Computed values

Calculations on a Nb_Zr center (3-fold site) in Zr3GeN2 [P6_3/mmc] (1 out of 18) with r2SCAN yield a lattice constant a of 3.227 Å, a lattice constant c of 19.16 Å, a mean distance from the doped site to its 3 nearest neighbours of 2.265 Å and a change in volume per atom of -0.732 %.
Calculations on a P_C center (next to 1 H) in ZnC4H2O4 [C2/c] (12.5% P doping) with PBEsol yield a lattice constant a of 7.190 Å, a lattice constant b of 6.599 Å, a lattice constant c of 13.77 Å, a mean distance from the doped site to its nearest neighbour of 1.418 Å and a change in volume per atom of 3.569 %.
Calculations on an Al_Ga center (site 2 of 2) in InGa3As2Sb2 [C2] (1 out of 12) with r2SCAN yield a lattice constant a of 13.34 Å, a lattice constant b of 6.019 Å, a lattice constant c of 6.023 Å, a mean distance from the doped site to its 4 nearest neighbours of 2.576 Å and a change in volume per atom of 0.060 %.
Calculations on an Ag_Mg center in BaMgZn2 [R-3m] (25% Ag doping) with r2SCAN yield a lattice constant a of 4.610 Å, a lattice constant c of 17.76 Å, a mean distance from the doped site to its 6 nearest neighbours of 2.641 Å and a change in volume per atom of -1.771 %.